Computed values

[r2SCAN] ordered CaMgGe0.5Si0.5 [P-6m2]: imaginary part of the interband dielectric function at 0.5 eV = 0.30, imaginary part of the interband dielectric function at 0.75 eV = 1.7, imaginary part of the interband dielectric function at 1 eV = 2.5, imaginary part of the interband dielectric function at 1.25 eV = 2.6, imaginary part of the interband dielectric function at 1.5 eV = 6.2, imaginary part of the interband dielectric function at 2 eV = 42